DFT results

r2SCAN run on Pt3Cu2Ga [No. 65] finished: density of states at the Fermi level with spin-orbit coupling = 0.32 per eV per atom
r2SCAN run on BaAuIn2Ga [No. 107] finished: hyperbolic bandwidth = 0.00 eV, average interband contribution to Im(ε) in the 800–2500 nm range = 21
r2SCAN + spin-orbit coupling run on SrPbMnBr6 [No. 163] finished: MCA constant = -0.060 MJ/m³, magnetic anisotropy ΔE = -0.11 meV per magnetic atom
r2SCAN run on LuZrSb [I4/mmm] finished: shear modulus = 42.6 GPa, E = 110 GPa, Poisson's ratio = 0.29, mass density = 8.81 g/cm3, bulk modulus under hydrostatic loading = 85.8 GPa, A^U = 0.64
r2SCAN+rVV10 run on Ga2Te2IBr [No. 8] finished: ⟨V_Bader⟩(Ga) = 16.5 Å³, ⟨V_Bader⟩(Te) = 44.0 Å³, ⟨V_Bader⟩(I) = 47.9 Å³, ⟨V_Bader⟩(Br) = 41.4 Å³
r2SCAN run on Ag6SeF5 [C2/m] finished: R(450 nm) = 15 %, R(550 nm) = 16 %, R(633 nm) = 16 %, R(650 nm) = 16 %
r2SCAN+rVV10 run on In2GeIBrCl2 [No. 107] finished: splitting of the top two valence bands = 1.68 eV
r2SCAN run on Ag3(SO4)Cl [No. 215] finished: conduction-band density-of-states effective mass = 0.39 mₑ, effective density of states in the conduction band at room temperature = 6.2e+18 cm⁻³, E_CB2 − E_CB1 = 3.09 eV, hole effective mass mh* = 1.2 mₑ, DOS effective mass m*_DOS (holes) = 4.7 mₑ, effective DOS Nv (T = 300 K) = 2.6e+20 cm⁻³
r2SCAN+rVV10 run on SrIn2I4 [No. 12] finished: hole mass mh at 22 degrees from [101] = 0.97 mₑ, hole mass along the b-axis = 1.4 mₑ, hole mass mh at 4 degrees from [10−1] = 1.5 mₑ
r2SCAN+rVV10 run on InTi3Se6 [No. 148] finished: cell volume per atom = 26 Å³/atom
HSE06 run on Ag3Mg2RuO6 [No. 12] finished: computed electronic band gap = 1.9 eV
r2SCAN run on HfAu6Zn [No. 12] finished: R(450 nm) = 55 %, R(550 nm) = 58 %, R(633 nm) = 62 %, R(650 nm) = 62 %